Computed values

formula  space group  case  method  remark  E_form [eV per atom]
Mo4S4Se3Te  Pm  -  DFT-LDA  doubtful: it includes the strain energy of another functional's geometry  -0.83
LaGe2  P6/mmm  -  GGA-PBE  doubtful: it includes the strain energy of another functional's geometry  -0.60
NiPdCoFe  Pmmm  -  GGA-PBEsol  -  -0.01
Na2Zn3Te4  P-43m  -  PBEsol+D3(BJ)  doubtful: it includes the strain energy of another functional's geometry  -0.33
ZnMgTe2  P3m1  -  MS2  doubtful: it includes the strain energy of another functional's geometry  -0.65
NbTaSi4  F222  -  r²SCAN  -  -0.47
MoWSe4  P-6m2  -  PET-OMAD-S+D3(BJ) (machine-learned potential)  -  -0.64
CdSnSeS  R3m  1/1 SL  GGA-PBEsol  -  -0.46
B2CTe  -  ultrathin sheet  rev-vdW-DF2  -  0.82
ScAlB2N4  P3m1  2 + 2 superlattice  PET-OMAD-S (machine-learned potential)  -  -0.93
SnPtSe2S2  Cm  1 + 1 superlattice  GGA-PBEsol  doubtful: it includes the strain energy of another functional's geometry  -0.40
CsCaCl3  P63/mmc  -  BLYP  doubtful: it includes the strain energy of another functional's geometry  -2.54
YLaH2O4  P-1  2/2 SL  r²SCAN  -  -2.85
Ta2Zr2C2PN  P4/mmm  2/2 SL  MACE-MPA-0 (machine-learned potential)  -  -0.81
InGaSeS  Pm  1 + 1 superlattice  GGA-PBEsol  -  -0.51
AlGaInAs3  Pm  1/1 SL  GGA-PBEsol  -  -0.30